First-principles data

DFT (r2SCAN) predicts that an O atom (bonded to 1 In, 1 Ga and 2 Zn; 2.90 Å from the defect) at interstitial H (charge +1; as a hydroxyl; nearest metals Zn at 2.3 Å, Zn at 2.4 Å, Zn at 2.5 Å, In at 2.5 Å and In at 2.7 Å) in InGaZnO4 with an amorphous structure (remark: not checked against measurements; a learned potential made the glass; without the cell's charged background, about 0.2 eV higher per unit of positive charge; with the core hole its sign may differ) has an initial-state contribution to the O 1s binding energy shift from the average over O atoms in the defect-free film of 0.12 eV and a defect-induced initial-state shift in the O 1s binding energy of the same atom of 0.11 eV. transition-state theory with Eckart tunneling on r²SCAN-D4//ωB97X-D3(BJ) predicts that the gas-phase abstraction Ir(EtCp)(chd) + CH3 → Ir(cyclo[C(CH2CH2)CHCHCHCH])(chd) + CH4 (chd: 1,3-cyclohexadiene) (remark: not checked against measurements) has a common logarithm of the high-pressure limiting rate coefficient in cm³ molecule⁻¹ s⁻¹ at 100 °C of -18.8, a common logarithm of the high-pressure limiting rate coefficient in cm³ molecule⁻¹ s⁻¹ at 200 °C of -17.8, a common logarithm of the high-pressure limiting rate coefficient in cm³ molecule⁻¹ s⁻¹ at 300 °C of -17.1 and a common logarithm of the high-pressure limiting rate coefficient in cm³ molecule⁻¹ s⁻¹ at 400 °C of -16.5.